DFT results

## SnIn4S4 [Pa-3]
LDA results
calculated band gap: 1.3 eV

## C52H46O4 [P-1], at 2 GPa
r²SCAN+D3(BJ) results
remark: doubtful: the cell isn't fully relaxed
calculated band gap: 1.9 eV

## CoVBaP2 [I-4m2], at 3 GPa
WC results
calculated band gap: 0.0 eV

## AlAgSiTe4 [I-4], +2.4% uniaxial strain along [001]
B1WC results
calculated band gap: 1.9 eV